r2SCAN gives As on Al's site near the interface of Al2O3 on cation-terminated In0.5Ga0.5As(001) (2.1 Å into the amorphous Al2O3 from interface 1, the upper cation-terminated (001) face of In0.5Ga0.5As against Al2O3, at a site bonded to 6 O) (remark: one site in one model; shallow levels aren't counted; includes a wider rearrangement of the stack) a stable charge across the gap of In0.5Ga0.5As of 0.00 e.